DFT results

O vacancy in the interfacial region between Al2O3 and the In-terminated InAs(001) substrate, 1.8 Å into the amorphous Al2O3 from interface 2, the lower cation-terminated (001) face of InAs against Al2O3, at a site bonded to 3 Al by HSE06 (remark: one site in one model; one charge is only metastable; the defect moves or rebonds away from this site; not converged with the cell's size; a lower structure may be missing; this method missed its lab check) → transition level above valence band of InAs (+2/0) 2.59 eV, transition level below conduction band of InAs (+2/0) -2.34 eV, transition level above valence band of amorphous Al2O3 (+2/0) 4.50 eV, transition level below conduction band of amorphous Al2O3 (+2/0) 0.94 eV
single N atom inserted into amorphous Ti35Si22N43, in one cell, at the most stable site, with nearby atoms Si 1.73, Ti 2.03, Ti 2.06, Ti 2.28, Ti 2.31 Å away, without zero-point energy by PBEsol on rescaled r2SCAN geometries (remark: not checked against measurements; a learned potential made the glass) → solution energy at the most stable site (per atom, from N2 gas) -2.35 eV
layered hexagonal (held flat) GaN with Sr on 16.7% of the cation sites and Sn on 16.7% of the cation sites, stress-free, one quasi-random Ga32Sr8Sn8N48 cell by HSE06 on r2SCAN+rVV10 geometries (remark: not checked against measurements) → energy relative to the wurtzite phase 374.4 meV per formula unit
ZnInGaO4 (R3m), P on O's site, ordered model, (3 Ga + 1 Zn)-coordinated O site, charge +1, P relaxed off the site, no free-carrier scattering, 1e20 defects/cm³, 300 K, relaxation-time approximation by HSE06 (partly with r2SCAN force constants) + T-matrix and Boltzmann transport (remark: the same calculation in r2SCAN missed its lab check on dopants that give free carriers; the defect's scattering is probably a little low; the real, disordered material conducts heat much less well) → phonon mean free path (below which 50% of the heat is carried) 230 nm
hydroxylated monoclinic-phase HfO2(-111) at 2.3 terminal OH, 2.3 bridging OH and 2.3 H2O per nm², reaction O-H* + Hf(NEtMe)4 → O-Hf(NEtMe)3* + HNEtMe (first ligand exchange), lateral cell size 1.31 nm² by RPBE//r2SCAN+rVV10 (remark: r2SCAN+rVV10 missed its lab check on barriers) → transition-state energy (relative to the separated reactants) 1.27 eV, reverse barrier (from the adsorbed products) 0.22 eV
gas-phase reaction of Rh(acac)(cod) with CH3CH2I to give Rh(C2H5)(acac)(cod)I, acac: acetylacetonate, cod: 1,5-cyclooctadiene by ωB97M-V//ωB97X-D3(BJ) (remark: this method missed its lab check on activation energies; backside and radical paths weren't searched) → activation enthalpy at 298 K (from separated reactants, singlet path) 138.1 kJ/mol
α-alumina (R-3c, no. 167), interstitial N, net spin moment: 1 μB for charge 0, 0 μB for charge -1, metastable defect configuration for charge -1 by HSE06 (remark: such values missed their lab check) → emission width at 0 K (electron capture at charge 0) 0.80 eV, emission width at 0 K (hole capture at charge -1) 0.79 eV
(101) surface of α-cristobalite SiO2 with 4.9 Q³ silanols/nm², band of the antisymmetric Si-O stretch of O bonded to two Si (one mode per cell) at the reacting site after the step O-H* + Si(nPr)(OMe)3 → O-Si(OMe)3* + C3H8, A_cell = 1.6 nm² by PBEsol (remark: not checked against measurements; the product may have lower forms; rough, from few k-points) → infrared intensity (per cell, summed over both in-plane directions) 31 km/mol
sinoite (disilicon dinitride oxide), O–Al complex (O_N–Al_Si), q = 0 by r2SCAN → Bader charge of N (one atom 2.8 Å from the defect's centre) -2.31 e, Bader charge of N (one atom 3.0 Å from the defect's centre) -2.31 e, Bader charge of O (one atom 3.1 Å from the defect's centre) -1.63 e, Bader charge of Si (one atom 3.2 Å from the defect's centre) 3.13 e, Bader charge of Si (one atom 3.5 Å from the defect's centre) 3.13 e, Bader charge of N (mean over 2 atoms 3.6 Å from the defect's centre) -2.31 e
La2Si2O7 (amorphous), one H2O molecule, at one cell's bottleneck, in a ring of 2 La, 3 Si and 5 O atoms, centred 1.29 Å from the nearest atom of the undisturbed glass, closest contact H to O 1.82 Å by transition-state theory on r2SCAN+rVV10 (remark: not checked against measurements; a learned potential made the glass; bonds of the glass change; may hold only below about 10^-4 Pa; for the intact gas, which may also react with the glass; a lower path may be missing; uncertain by an order of magnitude or more; a real film may be far more permeable) → log10 of the permeability in mol/(m s Pa) (that cell's, dilute gas, 25 °C) -27.6
W (Pm-3n), A15 structure, in shear on (011) along [100], other stresses relaxed by PBEsol → true shear stress (at 1.4% shear strain) 1.44 GPa, true shear stress (at 3.5% shear strain) 3.62 GPa, true shear stress (at 7% shear strain) 7.24 GPa, true shear stress (at 10.5% shear strain) 10.7 GPa, true shear stress (at 14% shear strain) 14.1 GPa, true shear stress (at 17.5% shear strain) 17.0 GPa
non-crystalline In–Ga–Zn oxide with [In]:[Ga]:[Zn] = 1:4:1, O atom (bonded to 3 In and 1 Ga; 3.61 Å from the defect) at interstitial H (charge -1; as a hydroxyl; nearest metals Ga at 2.2 Å, Ga at 2.7 Å, Ga at 2.7 Å, Ga at 2.8 Å and In at 3.0 Å) by r2SCAN (remark: such values missed their lab check; a learned potential made the glass; metals trap two of the electrons, and in HSE06 such forms are almost never as stable as charge +1; includes a lasting rearrangement of the glass) → quadrupole coupling C_Q of ¹⁷O 2.74 MHz, field-gradient asymmetry η 0.57